First-principles data

Calculations on OH⁻-mediated Y–O bond scission in the Y2O3 model cluster Y(OH)F(H2O)-OY(OH)2(H2O) in water (3 further explicit waters, etchant at 1 mol/L, hydrolysis) with ωB97M-V/SMD//B3LYP-D4 (remark: this method missed its lab check; includes the metal's uptake of water; the metal may hold too few waters; forms with a further bridge, which can be much lower, were left out) yield an E_el(reactant complex) − E_el(separated reactants) of -173.2 kJ/mol, a transition-state electronic energy for Y–O bond cleavage relative to separated reactants of -133.6 kJ/mol and an E_el(product complex) − E_el(separated reactants) of -136.0 kJ/mol.
With ωB97M-V/SMD//B3LYP-D4, we obtain for the aqueous-phase oxidation of GaCl2(H2O)-SbH2 (a model cluster for GaSb) with Br2 at the Ga-Sb bond (3 further explicit waters, etchant at 1 mol/L, multistep oxidation) (remark: this method missed its lab check; includes the metal's uptake of water; the metal may hold too few waters) an E_el(reactant complex) − E_el(separated reactants) of -32.4 kJ/mol, an electronic energy of the first intermediate relative to the separated reactants (with the bond whole and no new group other than water on the metal after the oxidant has split) of -214.6 kJ/mol, an electronic energy of the second intermediate relative to the separated reactants (with the bond whole and no new group other than water on the metal after the oxidant has split) of -250.6 kJ/mol, a TS3 electronic energy (Ga-Sb bond breaks, vs. free reactants) of -253.1 kJ/mol and an E_el(product complex) − E_el(separated reactants) of -315.2 kJ/mol.
With ωB97M-V/SMD//B3LYP-D4, we obtain for the aqueous-phase oxidation of Ga(OH)2(H2O)-AsH2 (a model cluster for GaAs) with H2O2 at the Ga-As bond (1 further explicit water, etchant at 1 mol/L, multistep oxidation) (remark: this method missed its lab check; includes the metal's uptake of water; the metal may hold too few waters) an E_el(reactant complex) − E_el(separated reactants) of -61.9 kJ/mol, an electronic energy of the intermediate relative to the separated reactants (with the bond whole and no new group other than water on the metal after the oxidant has split) of -340.0 kJ/mol and an E_el(product complex) − E_el(separated reactants) of -365.8 kJ/mol.
Calculations on the aqueous cleavage of the Si-C bond of Si(OH)3-CH2OH (a cluster model of a low-k film, as made or after a plasma) by HF (3 further explicit waters, etchant at 1 mol/L, associative path) with ωB97M-V/SMD//B3LYP-D4 (remark: this method missed its lab check) yield an E_el(reactant complex) − E_el(separated reactants) of -39.1 kJ/mol, a relative electronic energy of TS1 (Si–F formation and 3 H transfers, separated reactants taken as zero) of 5.4 kJ/mol, an electronic energy change on forming the intermediate adduct from the isolated reactants of -53.2 kJ/mol, an electronic energy of TS2 (Si–C bond cleavage and 4 H transfers) relative to separated reactants of 94.4 kJ/mol and an E_el(product complex) − E_el(separated reactants) of -177.6 kJ/mol.
Calculations on the aqueous cleavage of the Ge-H bond of GeH(GeH3)2-H (a cluster model of germanium) by HF (6 further explicit waters, etchant at 1 mol/L, direct path with no adduct) with ωB97M-V/SMD//B3LYP-D4 (remark: this method missed its lab check) yield an E_el(reactant complex) − E_el(separated reactants) of -25.7 kJ/mol, an electronic energy of the transition state relative to the separated reactants (Ge-F forms, Ge-H breaks and H transfer) of 83.1 kJ/mol and an E_el(product complex) − E_el(separated reactants) of -19.6 kJ/mol.
Calculations on H2O2 oxidation of the Si–H bond of the Si model cluster Si(SiH3)2(OH)–H in water (3 further explicit waters, etchant at 1 mol/L, multistep oxidation) with ωB97M-V/SMD//B3LYP-D4 (remark: this method missed its lab check) yield an E_el(reactant complex) − E_el(separated reactants) of -37.3 kJ/mol, a relative electronic energy of TS1 (Si–O formation and 3 H transfers, separated reactants taken as zero) of 34.8 kJ/mol, an electronic energy change on forming the intermediate adduct from the isolated reactants of -8.6 kJ/mol and an E_el(product complex) − E_el(separated reactants) of -481.4 kJ/mol.
With ωB97M-V/SMD//B3LYP-D4, we obtain for the SiH3-H + H2O2 reaction (Si–H oxidation, aqueous) (3 further explicit waters, etchant at 1 mol/L, one-step oxidation) (remark: this method missed its lab check) an E_el(reactant complex) − E_el(separated reactants) of -10.9 kJ/mol, an electronic energy of the transition state relative to the separated reactants (Si-O forms, H-O forms, Si-H breaks and O-O breaks) of 102.9 kJ/mol and an E_el(product complex) − E_el(separated reactants) of -444.5 kJ/mol.
With ωB97M-V/SMD//B3LYP-D4, we obtain for Si-O scission by HO2⁻(aq) (no O-O scission in the anion, SiO2 modeled as the cluster Si(OSiH3)2F-OSiH3) (3 further explicit waters, etchant at 1 mol/L, associative path) (remark: this method missed its lab check) an E_el(reactant complex) − E_el(separated reactants) of -46.8 kJ/mol, an electronic energy of TS1 (Si–O bond formation) relative to the isolated reactants of -48.2 kJ/mol, an electronic energy change on forming the intermediate adduct from the isolated reactants of -94.4 kJ/mol, an electronic energy of TS2 (Si-O bond cleavage and H transfer) relative to the separated reactants of -26.6 kJ/mol and an E_el(product complex) − E_el(separated reactants) of -89.8 kJ/mol.
With ωB97M-V/SMD//B3LYP-D4, we obtain for the aqueous oxidation of the Si-Si bond of Si(AsH2)(SiH3)(OH)-SiH3 (a cluster model of silicon with arsenic) by HO2⁻ (3 further explicit waters, etchant at 1 mol/L, multistep oxidation) (remark: this method missed its lab check) an E_el(reactant complex) − E_el(separated reactants) of -72.7 kJ/mol, an electronic energy of TS1 (Si–O bond formation) relative to the isolated reactants of -46.5 kJ/mol, an electronic energy change on forming the intermediate adduct from the isolated reactants of -72.7 kJ/mol, an electronic energy of the second transition state relative to the separated reactants (Si-O forms, Si-Si breaks, O-O breaks and H transfer) of -45.3 kJ/mol and an E_el(product complex) − E_el(separated reactants) of -596.6 kJ/mol.
Calculations on H2PO4⁻-mediated Si–O bond scission in the SiO2 model cluster Si(OSiH3)(OH)2-OSiH3 in water (3 further explicit waters, etchant at 1 mol/L, associative path) with ωB97M-V/SMD//B3LYP-D4 (remark: this method missed its lab check) yield an E_el(reactant complex) − E_el(separated reactants) of -53.8 kJ/mol, an electronic energy of TS1 (Si–O bond formation) relative to the isolated reactants of -30.2 kJ/mol, an electronic energy change on forming the intermediate adduct from the isolated reactants of -40.4 kJ/mol, an electronic energy of TS2 (Si-O bond cleavage and H transfer) relative to the separated reactants of -11.5 kJ/mol and an E_el(product complex) − E_el(separated reactants) of -56.0 kJ/mol.
With ωB97M-V/SMD//B3LYP-D4, we obtain for the aqueous cleavage of the Ge-Si bond of GeH(SiH3)2-SiH3 (a cluster model of SiGe) by HF2⁻ (3 further explicit waters, etchant at 1 mol/L, direct path with no adduct) (remark: this method missed its lab check) an E_el(reactant complex) − E_el(separated reactants) of -22.7 kJ/mol, an electronic energy of the transition state relative to the separated reactants (Si-F forms, Ge-F forms, Ge-Si breaks and H transfer) of 118.8 kJ/mol and an E_el(product complex) − E_el(separated reactants) of -25.3 kJ/mol.
Calculations on the aqueous-phase scission of the Si-O linkage by HF2⁻ in the Si(CH3)(OH)2-OSiH3 cluster representing an organosilicate low-κ dielectric (3 further explicit waters, etchant at 1 mol/L, associative path) with ωB97M-V/SMD//B3LYP-D4 (remark: this method missed its lab check) yield an E_el(reactant complex) − E_el(separated reactants) of -50.3 kJ/mol, an electronic energy of the first transition state (Si–F bond formation with hydrogen transfer) with respect to the isolated reactants of -6.0 kJ/mol, an electronic energy change on forming the intermediate adduct from the isolated reactants of -25.4 kJ/mol, an electronic energy of TS2 (Si-O bond cleavage and H transfer) relative to the separated reactants of -19.5 kJ/mol and an E_el(product complex) − E_el(separated reactants) of -55.3 kJ/mol.